First-principles data

Q: What does PET-OMAD-S (machine-learned potential) give for Ga3AlN2As2 (No. 8)?
A: The heat of formation is -0.30 eV per atom.

Task: estimate the DFT (r2SCAN) result for ZrGeSb (No. 129).
Answer: lattice constant a 3.824 Å, unit-cell edge length c 8.696 Å, calculated density 7.460 g cm⁻³, mean nearest-neighbour (NN) spacing 2.853 Å, shortest Ge nearest-neighbour distance 2.704 Å and longest center-to-vertex distance in the Ge coordination polyhedron 2.892 Å

Q: What does DFT (r2SCAN) give for Zn4SnSSe4 (No. 160)?
A: The electronic DOS in a window of about ±0.2 eV centered on the Fermi energy is 0.118 states/eV per atom.

Q: What does DFT (r2SCAN) give for Sc2ZrN3 (No. 71) (-1% uniaxial strain parallel to [010])?
A: The average volume per atom is 11.5 Å^3/atom.